## gaseous YCl3(AsH3), name: (arsine)trichloroyttrium
ωB97X-D3(BJ) results
net Hirshfeld charge on the Y atom: 0.63 e
Hirshfeld atomic charge of each Cl: -0.31 e
Hirshfeld charge on the arsine ligand: 0.30 e